First-principles data

Within HSE06 hybrid DFT, a MgZnS2(010) slab (Pnma, #62) (9.1 Å thin film) is found to have a calculated band gap of 3.42 eV.

MoReS2Te2 (Cm, #8) was studied in SOGGA11, where its calculated band gap equals 0.00 eV.

Within DFT (PBEsol), a Cu4As(101) slab (I4/m, #87) (9.3 Å thin film) is found to have a calculated band gap of 0.00 eV.

a CaZnO2(001) slab (Pnma, #62) (10.7 Å thin film) was studied in HISS, where its calculated band gap equals 4.22 eV.